DFT results

Formula & System & Theory & Remark & Base-10 logarithm of an upper limit to the limiting high-pressure rate constant k_∞ in cm³ molecule⁻¹ s⁻¹ at 100 °C & Base-10 logarithm of an upper limit to the limiting high-pressure rate constant k_∞ in cm³ molecule⁻¹ s⁻¹ at 200 °C & Base-10 logarithm of an upper limit to the limiting high-pressure rate constant k_∞ in cm³ molecule⁻¹ s⁻¹ at 300 °C & Base-10 logarithm of an upper limit to the limiting high-pressure rate constant k_∞ in cm³ molecule⁻¹ s⁻¹ at 400 °C \\
\hline
gas-phase oxidative addition Ir(C2H4)(acac) + SiH4 → IrH(C2H4)(SiH3)(acac) & acac: acetylacetonate & collision theory for hard spheres 5 Å across & not checked against measurements; no saddle was found, and the real rate may be far lower; may be far slower at low pressure & -9.4 & -9.3 & -9.3 & -9.3 \\